Calculated properties

Crystal & Symmetry & System & Functional & Remark & Result \\
\hline
bare RuAl(110) & - & surface Al atom (bonded to 6 Ru and 3 Al, and to C of the adsorbate; 0.1 Å below the adsorbate-free surface's top heavy atom) beside intact adsorbed phenol, coverage 1.00 per nm² & RPBE ΔSCF on r²SCAN+rVV10 geometries & its lab check passed, but had no case like this; its calibration, in a metal, may not carry over & Al 2p3/2 binding energy (referenced to the Fermi level, calibrated to one measured line) 72.17 eV \\
beta-Ga$_2$O$_3$ & - & aluminum on the gallium site next to beryllium on the gallium site (AlGa–BeGa), charge +1, spin 1, on the Ga site with 4 O at a mean 1.84 Å and the Ga site with 6 O at a mean 2.00 Å, about C1 symmetry, nucleus: O with 3 Ga at 1.87 to 1.98 Å, 4.65 Å from the atom with the most spin & HSE06 & - & smallest-magnitude principal value of the ¹⁷O hyperfine tensor -5.89 MHz; ¹⁷O principal hyperfine coupling constant (middle by magnitude) -5.95 MHz; oxygen-17 hyperfine interaction tensor eigenvalue farthest from zero -60.1 MHz; A$_{iso}$^core(¹⁷O) 15.4 MHz \\
zinc-blende GaP & F-43m & Tc on Ga's site, charge -1, spin 1/2, about C3v symmetry, nucleus: Ga with 4 P at 2.37 Å, 3.81 Å from the atom with the most spin, mean of 6 alike & PBEsol on HSE06 geometries & - & Voronoi spin population of the atom 0.005 electrons \\
amorphous In-Ga mixed oxide with a molar In-to-Ga ratio of 1:5 & - & Ga atom (neighbours O at 1.87, 1.88, 1.89 and 2.05 Å; H at 1.74 Å; nearest metal In at 3.02 Å; 1.74 Å from the defect) at an O vacancy holding two H (charge 0; as two H on metals; the missing O was bonded to 1 In and 2 Ga; nearest metals Ga at 2.0 Å, In at 2.0 Å, Ga at 2.4 Å, Ga at 3.0 Å and Ga at 3.2 Å) & r²SCAN ΔSCF & not checked against measurements; a learned potential made the glass & Ga 2p core-level shift (CLS) from the mean Ga binding energy in the pristine film -0.18 eV \\
diamond cubic Si & Fd-3m, #227 & nitrogen on a lattice site next to carbon in an interstitial position (N$_\text{Si}$–C$_\text{i}$), net spin 1 μB at charge 0 and 0 μB at charge -1 & HISS & this method missed its lab check & (-1/0) level relative to the valence band maximum 1.31 eV; (-1/0) level's depth below the conduction band minimum 0.12 eV \\
Ge(100)-(2×1), with one OH and one H on each dimer, and every OH on the same side of the row & - & surface Ge atom (bonded to H and 2 Ge, and to O of the adsorbate; 1.5 Å below the adsorbate-free surface's top heavy atom) beside reacted O2 (inserted into a surface Ge-Ge bond), coverage 0.78 per nm² & HSE06 ΔSCF on r²SCAN+rVV10 geometries & a 3p hole stands in for the 3d one; other products may be lower & E$_B$(Ge 3d5/2) (adsorbate-free surface E$_{vac}$ = 0, calibrated to one experimental line) 34.59 eV; ΔE$_B$(Ge 3d5/2) relative to the substrate line 0.64 eV \\
hydroxylated (101) face of α-cristobalite SiO$_2$ with 4.9 OH nm⁻² present as single silanols & - & band of the O-H stretch of weakly hydrogen-bonded OH bonded to Si (2 modes per cell) at the reacting site before the step O-MoCl4* + BEt3 → O-MoEtCl3* + BEt2Cl (earlier: MoCl5 binds at O-H and loses Cl as HCl), 1.6 nm² cell & rev-vdW-DF2 & not checked against measurements & surface-normal component of the infrared intensity per cell 160 km/mol \\
interstitial H$_2$ in a-InGaZnO with In:Ga:Zn = 5:1:3 & - & mean over sites beside voids & HSE06 (relaxed in HSE06) + transition-state theory with r²SCAN prefactors & a learned potential made the glass; not checked against measurements & log10 of the hop frequency (s⁻¹) of H$_2$ over its lowest migration barrier at 100 °C, q = 0 -2.4; log10 of the hop frequency (s⁻¹) of H$_2$ over its lowest migration barrier at 250 °C, q = 0 1.8; log10 of the hop frequency (s⁻¹) of H$_2$ over its lowest migration barrier at 400 °C, q = 0 4.2 \\